Computed values

H-free a-SiO_xC_y with 9 at.% C (cell composition Si42C10O64), reaction Si-C + CH3OH → Si-OCH3 + H-C of one molecule with one Si-C bond, at one 1.95 Å bond picked as typical, with the attacked Si bonded to 2 O and 2 C, and the leaving C to 4 Si at angles of 96°, 103° and 127° to the bond; r2SCAN on r2SCAN+rVV10 geometries (remark: not checked against measurements; the glass is a bond-switching model); initial-state energy (molecule next to the bond) referenced to the free gas and the bare glass -0.27 eV